Computed values

Calculations on neutral antisite sulfur on the selenium sublattice (S$_\text{Se}$) in orthorhombic Pb$_4$S$_3$Se (Fmm2, no. 42) (32-atom supercell, referenced to the pure elements) with DFT-LDA (remark: doubtful: it includes the strain energy of another functional's geometry) yield a defect formation energy of -0.23 eV. Calculations on neutral antisite calcium on the yttrium sublattice (Ca$_\text{Y}$) in tetragonal SrCa$_2$YPt (P4/mmm, no. 123) (30-atom supercell, referenced to the pure elements) with r²SCAN+D3(BJ)-ATM (remark: doubtful: it includes the strain energy of another functional's geometry) yield a defect formation energy of -0.01 eV.